Computed values

With SCAN, we obtain for Sn2GeSi7 (R3m) (+3% biaxial strain in the (0001) plane) a volume of 24.0 Å3/atom. With WC, we obtain for BiFe2KAs (#107) (+2.25% biaxial strain in the (100) plane) a volume of 21.4 Å3/atom. With r2SCAN meta-GGA, we obtain for Ga4Al2P3As3 (P3m1) (+1% uniaxial strain along [11-20]) a volume of 21.7 Å3/atom. Calculations on ZrSiC2 (#8) (-2% uniaxial strain along [001]) with DFT (PBE) yield a volume of 12.1 Å3/atom. With PET-OMat-S (machine-learned potential), we obtain for GaCuBaP2 (#119) a volume of 20.8 Å3/atom. With DFT (PBE), we obtain for CaVS3 (P4mm) (spins ferromagnetic) a volume of 22.6 Å3/atom. Calculations on ordered Ge0.5Si2.5N4 (#82) with PBE+rVV10L yield a volume of 10.0 Å3/atom. Calculations on Cd2HgS2Se (P3m1) (at 1 GPa) with Stillinger-Weber (force field) yield a volume of 25.4 Å3/atom. Calculations on In2PAs (P-4m2) (+2.4% biaxial strain in the (001) plane) with DFT (PBEsol) yield a volume of 27.3 Å3/atom. With DFT-LDA, we obtain for ZnPb2S2Se (#8) a volume of 24.2 Å3/atom. With DFT-LDA, we obtain for ordered Sn0.125Ge0.125Si0.75 (#160) a volume of 21.2 Å3/atom. With PET-OMat-S (machine-learned potential), we obtain for GeSiP2 (Cm) a volume of 17.1 Å3/atom.